At the DFT-r2SCAN level, a Ga atom (bonded to 4 O; 3.56 Å from the defect) at interstitial H (charge -1; as H on metal; nearest metals Zn at 1.7 Å, Zn at 2.0 Å, In at 2.4 Å, In at 2.8 Å and Ga at 3.6 Å) in amorphous In-Ga-Zn oxide (In:Ga:Zn = 2:3:1) (remark: such values missed their lab check; a learned potential made the glass; usually not the lowest form at this charge; includes a lasting rearrangement of the glass) shows a ⁷¹Ga quadrupole coupling constant (C_Q) of -17.4 MHz and an EFG asymmetry parameter η of 0.77.
At the HISS level, a regular Si atom (as a self-trapping site) near the interface of amorphous SiO2 on amorphous InGaZnO4 (0.4 Å into the amorphous SiO2 from interface 2, at a site bonded to 4 O, Fermi level at the VBM of amorphous InGaZnO4) (remark: one site in one model; not checked against measurements) shows an E_f(q = 0) relative to the neutral as-built site of 0.00 eV.
At the harmonic transition-state theory on RPBE//rev-vdW-DF2 level, N(CH3)2 transfer from adsorbed Al(N(CH3)2)(Cp) to the Al/Ru-terminated RuAl(110) surface leaving adsorbed Al(Cp) (remark: an adsorbate's ring lies on the surface, and has nearly left its metal; the saddle has no imaginary mode on a rigid slab; a much lower path may exist) shows a log10 of the forward rate coefficient in s⁻¹ at 200 °C of 3.0, a log10 of the forward rate coefficient in s⁻¹ at 300 °C of 4.8, a log10 of the forward rate coefficient in s⁻¹ at 400 °C of 6.1 and a log10 of the reverse reaction rate per site in s⁻¹ at unit coverages and 300 °C of 9.9.
According to ωB97M-V/SMD//B3LYP-D4, the wet-etch step in which H3PO4 and H3O⁺ in water jointly break the Si-O bond of the SiO2 cluster model Si(OSiH3)2(OH)-OH (3 further explicit waters, etchant at 1 mol/L, its parts already together, associative path) (remark: this method missed its lab check; the change with temperature is unreliable) has a ΔG‡(80 °C, largest rise from reactants or any earlier minimum) of 80.5 kJ mol⁻¹, a log10 of the Eyring rate constant per bond (s⁻¹) at 80 °C and 1 M preassociated etchant of 1.0, a ΔG‡(160 °C, largest rise from reactants or any earlier minimum) of 97.5 kJ mol⁻¹ and a log10 of the Eyring rate constant per bond (s⁻¹) at 160 °C and 1 M preassociated etchant of 1.2.
At the HSE06 on r2SCAN geometries level, an O atom (neighbours Ga at 1.87 Å (which has 4 O), Ga at 1.94 Å (6 O), Ga at 1.94 Å (3 O); 2.71 Å from the defect) at interstitial H (charge -1; as H on metal; nearest metals Ga at 1.5 Å, Ga at 2.6 Å, Ga at 3.4 Å, Ga at 3.4 Å and Ga at 3.5 Å) in non-crystalline Ga2O3 (remark: such values missed their lab check; a learned potential made the glass; usually not the lowest form at this charge) shows a C_Q(¹⁷O) of 6.61 MHz and an EFG asymmetry parameter η of 0.36.
At the PBEsol on HSE06 geometries level, the O–Mg complex (O_C–Mg_Si) in 4H-SiC (4H polytype, charge +1, spin 1/2, on the hexagonal site of C and the quasi-cubic site of Si, about C1 symmetry, nucleus: Si with 4 C at 1.86 to 1.90 Å, 1.86 Å from the atom with the most spin) (remark: the isotropic part lacks core polarization) shows a ²⁹Si isotropic hf coupling (A_xx + A_yy + A_zz)/3 of 14.7 MHz and a b(²⁹Si) (A∥ = a + 2b) of -0.57 MHz.
At the r2SCAN ΔSCF on r2SCAN+rVV10 geometries level, a surface Hf atom (bonded to 6 O, and to O of the adsorbate; 1.3 Å below the adsorbate-free surface's top heavy atom) beside intact adsorbed CF3COOH on bare (-111) surface of monoclinic HfO2 (coverage 0.76 per nm²) (remark: its lab check passed, but had no case like this; its calibration, in a metal, may not carry over; at best metastable, as a reacted form is lower; a bond of the surface opens; less sure for a transition metal in a compound) shows a Hf 4f7/2 BE (vs. E_vac of the adsorbate-free surface, one-point calibration to experiment) of 21.72 eV.
At the ωB97M-V/SMD//B3LYP-D4 with 12 explicit outer waters plus a DLPNO-CCSD(T) correction found without them level, the aqueous-phase ligand exchange between [NbO(C2O4)(OH)(H2O)2] and C2H2O4 yielding [NbO(C2HO4)(C2O4)(H2O)2] + H2O (ligand, in any protonation state: oxalate) (remark: not checked against measurements, and ωB97M-V/SMD's mean absolute error on binding constants is 2.5 log units) shows a decadic logarithm of K_eq at 25 °C of 0.6.